First-principles data

RhI2* dissociation to RhI* + I* on the RhAl(110) surface exposing both Al and Rh was studied in rev-vdW-DF2 (remark: this method puts whole depositions too far uphill), where its reaction energy with each species adsorbed separately equals 0.27 eV.
Within optB88-vdW//r²SCAN+rVV10, the reaction Ru(C6H6)(chd·H)* + H2 → RuH(C6H6)* + chd·H2 on amorphous Si3N4 with 4.3 NH2 and 4.3 NH per nm², carrying the product of N-H* + Ru(C6H6)(chd) → N-Ru(C6H6)(chd·H)* (1.16 nm² cell) (remark: not checked against measurements; its edge-sharing tetrahedra may be unusually reactive; one patch of a glass that a learned potential made; other bonds change too; the precursor's own reaction is doubtful; the slab has a lower form) is found to have an adsorbed-product state energy with respect to the isolated reactants of -0.37 eV, an E(separated products) − E(separated reactants) of 1.83 eV and an energy cost of desorbing the volatile by-product of 2.20 eV.